Computed values

Formula	Functional	Remark	κ$_{min}$ (Cahill-Pohl, 300 K) [W m⁻¹ K⁻¹]	Glass-limit thermal conductivity from Cahill's formula for T ≫ Θ$_{D}$ [W m⁻¹ K⁻¹]	Longitudinal acoustic (LA) sound velocity v$_{LA}$ [km s⁻¹]	Transverse sound velocity [km s⁻¹]
amorphous zinc indium zirconium gallium oxide (In/(Zn+In+Zr+Ga) = 0.26, Zr/(Zn+In+Zr+Ga) = 0.15, Ga/(Zn+In+Zr+Ga) = 0.13)	r²SCAN+rVV10	a learned potential made the glass	0.95	1.1	5.18	2.60
amorphous Si37Te40Se23	r²SCAN+rVV10	a learned potential made the glass; its conductivities tend to be high	0.27	0.27	2.44	1.34
amorphous Al73La16Ti11 oxide	r²SCAN+rVV10	a learned potential made the glass	1.2	1.5	6.62	3.61
amorphous Si64N18C10H8 at 2.535 g/cm³	r²SCAN+rVV10	a learned potential made the glass	1.3	1.7	8.50	5.00
amorphous aluminum hafnium zirconium oxide (Hf/(Al+Hf+Zr) = 0.37, Zr/(Al+Hf+Zr) = 0.24)	r²SCAN+rVV10	a learned potential made the glass	1.1	1.3	5.78	3.02
amorphous silicon zirconium aluminum oxide (Zr/(Si+Zr+Al) = 0.18, Al/(Si+Zr+Al) = 0.15)	r²SCAN+rVV10	a learned potential made the glass	0.98	1.1	5.34	3.19
amorphous Ge13Ga7Te80	r²SCAN+rVV10	a learned potential made the glass; its conductivities tend to be high	0.24	0.24	2.25	1.22
a-B–C–N (35 at.% B, 56 at.% C and 9 at.% N, density 2.720 g/cm³)	r²SCAN+rVV10	a learned potential made the glass	1.9	4.3	13.2	7.76
amorphous Ge42As17Sb10Te31	r²SCAN+rVV10	a learned potential made the glass; its conductivities tend to be high	0.35	0.36	2.89	1.62
a-Si$_{0.938}$C$_{0.062}$:H (20 at.% H, density 2.280 g/cm³)	r²SCAN+rVV10	a learned potential made the glass; the alloy has partly unmixed	1.1	1.4	7.50	4.26
amorphous Ga30In10Te60	r²SCAN+rVV10	a learned potential made the glass; its conductivities tend to be high	0.29	0.30	2.59	1.46
amorphous tantalum titanium oxide (Ti/(Ta+Ti) = 0.1)	r²SCAN+rVV10	a learned potential made the glass	0.77	0.83	4.02	2.27
amorphous tin zinc gallium oxide (Zn/(Sn+Zn+Ga) = 0.34, Ga/(Sn+Zn+Ga) = 0.28)	r²SCAN+rVV10	a learned potential made the glass	0.99	1.1	5.24	2.68
amorphous Sn79Si21 oxide	r²SCAN+rVV10	a learned potential made the glass	0.96	1.1	5.17	2.71
amorphous titanium lanthanum aluminum oxide (La/(Ti+La+Al) = 0.36, Al/(Ti+La+Al) = 0.12)	r²SCAN+rVV10	a learned potential made the glass	0.96	1.1	5.35	2.75
a-Ge–Sb–Te (25 at.% Ge, 40 at.% Sb and 35 at.% Te)	r²SCAN+rVV10	a learned potential made the glass; its conductivities tend to be high	0.29	0.29	2.52	1.40
a-Si$_{0.657}$N$_{0.343}$:H (33 at.% H, density 2.417 g/cm³)	r²SCAN+rVV10	a learned potential made the glass	1.4	1.9	7.95	4.44
amorphous lanthanum scandium titanium zirconium oxide (Sc/(La+Sc+Ti+Zr) = 0.24, Ti/(La+Sc+Ti+Zr) = 0.23, Zr/(La+Sc+Ti+Zr) = 0.16)	r²SCAN+rVV10	a learned potential made the glass	0.98	1.1	5.66	2.93
amorphous La52Nb48 oxide	r²SCAN+rVV10	a learned potential made the glass	0.77	0.84	4.61	2.30
amorphous hafnium lutetium oxide (Lu/(Hf+Lu) = 0.5)	r²SCAN+rVV10	a learned potential made the glass	0.82	0.89	4.38	2.35
amorphous aluminum lanthanum zirconium oxide (La/(Al+La+Zr) = 0.38, Zr/(Al+La+Zr) = 0.09)	r²SCAN+rVV10	a learned potential made the glass	0.96	1.1	5.48	2.85
amorphous indium gallium magnesium oxide (Ga/(In+Ga+Mg) = 0.24, Mg/(In+Ga+Mg) = 0.18)	r²SCAN+rVV10	a learned potential made the glass	0.98	1.1	5.38	2.73
a-Ag–Te–Se (5 at.% Ag, 25 at.% Te and 70 at.% Se)	r²SCAN+rVV10	a learned potential made the glass; its conductivities tend to be high	0.25	0.25	2.17	1.14
a-SiCN (atomic ratio Si:C:N = 31:39:30, density 3.157 g/cm³)	r²SCAN+rVV10	a learned potential made the glass	1.7	3.1	11.4	6.41
a-Sb–Te–Se (48 at.% Sb, 29 at.% Te and 23 at.% Se)	r²SCAN+rVV10	a learned potential made the glass; its conductivities tend to be high	0.25	0.26	2.28	1.23
amorphous indium germanium silicon zinc oxide (Ge/(In+Ge+Si+Zn) = 0.22, Si/(In+Ge+Si+Zn) = 0.14, Zn/(In+Ge+Si+Zn) = 0.13)	r²SCAN+rVV10	a learned potential made the glass	0.88	0.98	4.80	2.44
amorphous indium aluminum silicon oxide (Al/(In+Al+Si) = 0.13, Si/(In+Al+Si) = 0.09)	r²SCAN+rVV10	a learned potential made the glass	0.92	1.0	5.11	2.57
a-Ga–As–Se (17 at.% Ga, 48 at.% As and 35 at.% Se)	r²SCAN+rVV10	a learned potential made the glass; the alloy has partly unmixed; its conductivities tend to be high	0.35	0.36	2.73	1.51
amorphous hafnium aluminum oxide (Al/(Hf+Al) = 0.44)	r²SCAN+rVV10	a learned potential made the glass	1.1	1.2	5.51	2.86
amorphous Ta84Al16 oxide	r²SCAN+rVV10	a learned potential made the glass	0.75	0.80	3.93	2.20
amorphous Sb19Se47S34	r²SCAN+rVV10	a learned potential made the glass; its conductivities tend to be high	0.27	0.28	2.26	1.21
amorphous Hf85Si10Ta5 oxide	r²SCAN+rVV10	a learned potential made the glass	0.95	1.1	4.91	2.55